DFT results

- GaNi6Ge [P-6m2]: r²SCAN+rVV10 (remark: the magnetic order is undecided) highest magnetic moment on any atom 0.12 μ_B, magnetic polarization J 0.07 T, absolute value of the spin polarization at E_F 54 %, FM stabilisation energy against the most favourable competing order 1 meV per magnetic atom
- Na2FeC2O6 [R-3]: r2SCAN highest magnetic moment on any atom 3.45 μ_B, magnetic polarization J 0.00 T, FM stabilisation energy against the most favourable competing order -10 meV per magnetic atom